DD-RSH-CAM predicts that a Sb dopant on an Al site in ordered Sc0.125Al0.875N in Cm, No. 8 (an ordered alloy, on the 2a site with 4 N neighbours at a mean 1.91 Å) has a transition level above valence band (+2/0) of 3.57 eV and a transition level below conduction band (+2/0) of 2.45 eV.
HSE06 gives a Ge dopant on a Pb site in tetragonal PbTiO3 in P4mm, No. 99 (remark: the host's gap is unsure) a transition level above valence band (+2/0) of 1.16 eV and a transition level below conduction band (+2/0) of 1.98 eV.
r2SCAN with HSE06 band edges gives Sn on Al's site in wurtzite AlN in P63mc (remark: the host's gap may be too narrow; this method missed its lab check) a transition level above valence band (+1/-1) of 4.56 eV and a transition level below conduction band (+1/-1) of 1.04 eV.
r2SCAN with HSE06 band edges predicts that the W interstitial in tetragonal BaTiO3 (remark: the perfect host is probably unstable at 0 K; a lower state may be missing; spin-orbit coupling matters here, and is left out; less sure for a partly filled d or f shell; the host's gap is unsure; the guest may have taken a host atom's site) has a transition level above valence band (+4/+3) of 2.69 eV and a transition level below conduction band (+4/+3) of 0.62 eV.
HSE06 predicts that H_ad–Fe_W complex, free-standing 2H-phase WSe2 single layer (remark: the same atoms are lower as another defect; such values missed their lab check) has a transition level above valence band (+1/0) of 0.39 eV, a transition level below conduction band (+1/0) of 1.68 eV, a transition level relative to the vacuum level (+1/0) of -5.08 eV, a transition level above valence band (0/-1) of 1.19 eV, a transition level below conduction band (0/-1) of 0.88 eV and a transition level relative to the vacuum level (0/-1) of -4.28 eV.
HSE06 predicts that As on Te's site in 2H-MoTe2 in P63/mmc (remark: may be too deep; not checked against measurements) has a transition level above valence band (0/-1) of 0.27 eV and a transition level below conduction band (0/-1) of 0.94 eV.
DD-RSH-CAM predicts that a N dopant on an O site in m-ZrO2 (on the 4e site with 3 Zr + 1 O neighbours at a mean 2.21 Å) (remark: an unsure finite-size correction; the carriers may be the host's own; a charge may not be stable; this method missed its lab check) has a transition level above valence band (+5/+4) of 1.31 eV and a transition level below conduction band (+5/+4) of 4.98 eV.
DD-RSH-CAM predicts that the Ni interstitial in hexagonal BN (remark: a lower state may be missing; less sure for a partly filled d or f shell; this method missed its lab check) has a transition level above valence band (+2/+1) of 2.27 eV, a transition level below conduction band (+2/+1) of 4.46 eV, a transition level above valence band (+1/0) of 5.27 eV, a transition level below conduction band (+1/0) of 1.46 eV, a transition level above valence band (0/-2) of 6.24 eV and a transition level below conduction band (0/-2) of 0.49 eV.
rev-vdW-DF2 predicts that isolated ruthenium adatom on an unsupported 2H-MoSe2 monolayer (remark: the same atoms are lower as another defect; such values missed their lab check) has a transition level above valence band (+1/0) of 0.15 eV, a transition level below conduction band (+1/0) of 1.35 eV, a transition level relative to the vacuum level (+1/0) of -5.39 eV, a transition level above valence band (0/-1) of 1.20 eV, a transition level below conduction band (0/-1) of 0.30 eV and a transition level relative to the vacuum level (0/-1) of -4.34 eV.
HISS predicts that an O vacancy in ordered Hf0.5Zr0.5O2 in Pc, No. 7 (on the O site with 2 Hf + 1 Zr neighbours at a mean 2.11 Å, net spin 0 μB at charge +2 and 1 μB at charge +1) (remark: this method missed its lab check) has a transition level above valence band (+2/+1) of 4.39 eV and a transition level below conduction band (+2/+1) of 2.11 eV.
r2SCAN predicts that N on O's site in amorphous In-Ga oxide (In:Ga = 2:1) (mean over sites) (remark: a learned potential made the glass; not checked against measurements, and a related check on crystals missed) has a transition level above valence band (+1/-1) of 1.07 eV.
DD-r2SCAN predicts that a substitutional Be impurity in diamond (C) (net spin 2 μB at charge 0 and 1 μB at charge -1) (remark: the spin is unsure) has a transition level above valence band (0/-1) of 1.17 eV and a transition level below conduction band (0/-1) of 4.41 eV.